Calculated properties

PBE run on perovskite AlCTi₃ finished: average volume per atom = 15 Å3/atom
HSE06 run on AsHg₄I (P4/nbm) finished: calculated band gap = 0.0 eV